H2S/porous graphene (one molecule, free-standing sheet, fused two-ring C10 unit removed, 8 rim atoms with one H each) (translocation transition state) was studied in r2SCAN+rVV10 (remark: a lower path may be missing), where its wavenumber of the guest's highest vibration in the harmonic approximation (sheet immobilised) equals 2715 1/cm, its frozen-sheet ν̃_harm of the 2nd highest guest mode equals 2688 1/cm, its 3rd highest guest harmonic frequency in the rigid-membrane approximation equals 1202 1/cm, its 4th highest harmonic vibrational frequency of the guest with the sheet fixed equals 287 1/cm, its 5th highest harmonic vibrational frequency of the guest with the sheet fixed equals 249 1/cm and its 6th highest harmonic vibrational frequency of the guest with the sheet fixed equals 183 1/cm.

Within r2SCAN+rVV10, one Cl atom on free-standing monolayer 1H-WS2 with one S vacancy in the upper face (at the transition state for passing through) (remark: bonds of the sheet break open) is found to have a wavenumber of the guest's highest vibration in the harmonic approximation (sheet immobilised) of 410 1/cm, a frozen-sheet ν̃_harm of the 2nd highest guest mode of 182 1/cm and a 3rd highest guest harmonic frequency in the rigid-membrane approximation of 145 1/cm.